r²SCAN run on ζ-dimanganese nitride in Pbcn, #60 finished: magnitude of the N quadrupole coupling constant = 0.394 MHz, highest nuclear quadrupole resonance frequency of nitrogen = 0.339 MHz
r²SCAN run on Sc6ON2 in C2/m, #12 finished: magnitude of the N quadrupole coupling constant = 0.269 MHz, highest nuclear quadrupole resonance frequency of nitrogen = 0.233 MHz
r²SCAN run on Li5Ni3N3 in P-62m finished: magnitude of the N quadrupole coupling constant = 2.03 MHz, highest nuclear quadrupole resonance frequency of nitrogen = 1.69 MHz
r2SCAN+rVV10 run on C16H38Br2N2O2 in P-1 finished: magnitude of the N quadrupole coupling constant = 0.097 MHz, highest nuclear quadrupole resonance frequency of nitrogen = 0.087 MHz, Vzz(Br) = -3.96 ×10²¹ V/m², ηQ(Br) = 0.75, magnitude of the Br quadrupole coupling constant = 29.5 MHz, highest nuclear quadrupole resonance frequency of bromine = 16.1 MHz
r²SCAN run on Mg3Ir2PdIn3 in P-62m, #189 finished: magnitude of the Pd quadrupole coupling constant = 8.33 MHz, highest nuclear quadrupole resonance frequency of palladium = 2.50 MHz, Vzz(In) = 13.8 ×10²¹ V/m², ηQ(In) = 0.08, magnitude of the In quadrupole coupling constant = 257 MHz, highest nuclear quadrupole resonance frequency of indium = 42.9 MHz
r²SCAN run on PtCuAuZn in Pmmm, #47 finished: magnitude of the Zn quadrupole coupling constant = 9.01 MHz, highest nuclear quadrupole resonance frequency of zinc = 2.70 MHz
r²SCAN run on Au5Zn2Al2 in C2/m finished: magnitude of the Al quadrupole coupling constant = 2.24 MHz, highest nuclear quadrupole resonance frequency of aluminum = 0.668 MHz
r²SCAN run on MnPtZn in Imm2, #44 finished: magnitude of the Zn quadrupole coupling constant = 8.30 MHz, highest nuclear quadrupole resonance frequency of zinc = 2.33 MHz
r²SCAN run on ScNbGe in I4/mmm, #139 finished: magnitude of the Nb quadrupole coupling constant = 8.90 MHz, highest nuclear quadrupole resonance frequency of niobium = 1.48 MHz, Vzz(Ge) = -2.19 ×10²¹ V/m², ηQ(Ge) = 0.00, magnitude of the Ge quadrupole coupling constant = 10.4 MHz, highest nuclear quadrupole resonance frequency of germanium = 1.73 MHz
r2SCAN+U run on SrCa3Mn3TiO12 in Amm2, #38 finished: magnitude of the Ti quadrupole coupling constant = 22.8 MHz, highest nuclear quadrupole resonance frequency of titanium = 4.89 MHz
r²SCAN run on Sc3SnCN in P-3m1, #164 finished: magnitude of the N quadrupole coupling constant = 0.066 MHz, highest nuclear quadrupole resonance frequency of nitrogen = 0.050 MHz
r2SCAN+U run on ZnVO(SeO3)2 in P2_1/c, #14 finished: magnitude of the V quadrupole coupling constant = 6.91 MHz, highest nuclear quadrupole resonance frequency of vanadium = 1.45 MHz